DFT results

## MgCd₂Se₃ (#4)
mBJ results
electron band mass: 0.22 m_0

## Na₆Cl₅Br (#65), -1% biaxial strain in the (010) plane
rev-vdW-DF2 results
electron band mass: 0.38 m_0

## anatase-type zirconia (#141)
GGA-PBEsol results
electron band mass: 0.61 m_0

## MgCdZnO3 (P3m1), -0.75% uniaxial strain along [1-100]
WC results
electron band mass: 0.19 m_0

## WSeTe (#186)
LDA results
electron band mass: 0.42 m_0

## HfZr2TiO8 (C222), -1% uniaxial strain along [100]
GGA-PBEsol results
electron band mass: 0.84 m_0

## YNiSb (F-43m)
GGA-PBEsol results
remark: doubtful: the gap is so narrow that the bands may be inverted
electron band mass: 0.76 m_0

## monoclinic NiP2 (C2/c)
GGA-PBEsol results
remark: doubtful: the gap is so narrow that the bands may be inverted
electron band mass: 0.09 m_0

## Y₂O₂Te (yttrium oxytelluride) (#139), -1% biaxial strain in the (001) plane
GGA-PBE results
electron band mass: 1.99 m_0

## Li₂InAlS₄ (#82)
GGA-PBE results
electron band mass: 0.37 m_0

## moganite (silica), +1% uniaxial strain along [001]
GGA-PBEsol results
electron band mass: 0.50 m_0
observed: SiO2 (amorphous): electron mass 0.5 m_e (film, tunnelling effective mass, thermally grown thin oxide, Fowler-Nordheim tunnelling)

## cubic aluminum antimonide, +1% uniaxial strain along [111], other dimensions held
PBE+D3(BJ) results
remark: doubtful: the k-points may have missed a band edge, or a crossing of bands
electron band mass: 0.34 m_0
observed: unstrained AlSb (F-43m): electron mass 0.39 m_e (300 K)

## Pb₂OF₂ (#65)
GGA-PBE results
electron band mass: 0.20 m_0

## Ga₅AlAs₆ (#21), +1% biaxial strain in the (001) plane
GGA-PBE results
remark: doubtful: the gap is so narrow that the bands may be inverted
electron band mass: 0.02 m_0

## BaCd₂P₂ (#164), +1% biaxial strain in the (11-20) plane
r²SCAN results
remark: doubtful
electron band mass: 0.15 m_0

## Rb2PbGeO4 (C2)
r²SCAN results
remark: doubtful
electron band mass: 1.67 m_0

## Ba₂TiSnO₆ (#38)
r²SCAN results
electron band mass: 0.44 m_0

## InBN₂ (#59)
LDA results
electron band mass: 0.25 m_0

## GeSi₂O₆ (#21), +2.4% biaxial strain in the (100) plane
GGA-PBEsol results
electron band mass: 0.53 m_0

## MgHf₂O₅ (#63), at 5 GPa
BLYP results
electron band mass: 1.54 m_0

## ZrTi₃O₈ (#21), +2.4% biaxial strain in the (100) plane
GGA-PBE results
electron band mass: 0.68 m_0

## In₂Ga₂AlP₅ (#160), -2.4% biaxial strain in the (0001) plane
r²SCAN results
remark: doubtful
electron band mass: 0.37 m_0

## Cs2AgTaS4 (Fddd), +1.5% uniaxial strain along [100]
GGA-PBEsol results
remark: doubtful
electron band mass: 2.96 m_0

## γ-TaNO, -1.6% uniaxial strain along [001]
GGA-PBEsol results
electron band mass: 1.10 m_0

## MgGaSe2I (P2/m)
GGA-PBEsol results
electron band mass: 0.14 m_0

## Ba₃ZrHf₂O₉ (#65)
GGA-PBE results
electron band mass: 0.51 m_0

## Hf₃ZrO₈ (#25), +3% biaxial strain in the (010) plane
GGA-PBE results
remark: doubtful
electron band mass: 0.98 m_0

## MgSiP₂ (magnesium silicon phosphide) (#33)
GGA-PBE results
remark: doubtful
electron band mass: 0.56 m_0

## Mg₂CdBeS₄ (#8)
GGA-PBEsol results
electron band mass: 0.24 m_0

## In₂GaAlO₆ (#8)
r²SCAN results
electron band mass: 0.25 m_0

## 14H-SiC (P3m1), at 7.5 GPa
GFN1-xTB (tight binding) results
electron band mass: 0.63 m_0
observed: SiC (α, wurtzite, P63mc) at ambient pressure: electron mass 0.6 m_e

## BiTaO₄ (bismuth tantalate) (#36), -0.75% uniaxial strain along [100]
GGA-PBE results
electron band mass: 0.82 m_0